DFT results

Calculations on NaCaLaH6 [P-6] with r2SCAN+rVV10 yield a net magnetization of 0.00 μB/atom.

Calculations on Cs3InP2 [Ibam, #72] (temperature: 300) with Boltzmann equation in PET-MAD, on a structure that the potential relaxed and DFT didn't yield a mean lattice thermal conductivity κL at 300 K (BTE, machine learning potential) of 0.66 W/(m K), a phonon thermal conductivity in the direction of highest conductivity at 300 K from Boltzmann transport calculations with an ML potential of 1.02 W/(m K), a lowest directional lattice thermal conductivity at 300 K from the Boltzmann transport equation with a machine-learning interatomic potential of 0.45 W/(m K), a κph anisotropy ratio (max/min, 300 K, MLFF + BTE) of 2.24, a κL,avg (300 K, isotopically pure, BTE, MLIP) of 0.66 W/(m K) and an average phonon linewidth-to-frequency ratio at 300 K from the Boltzmann transport equation with a machine-learned interatomic potential of 3.0 %.

Calculations on TiRuP [P-62m] with phonons alone in PBEsol, at 300 K yield an electron mean free path at 300 K of 0.9 nm.

With DFT-HSE06, we obtain for MgSn(BO3)2 [R-3, #148] a calculated bandgap energy of 5.84 eV.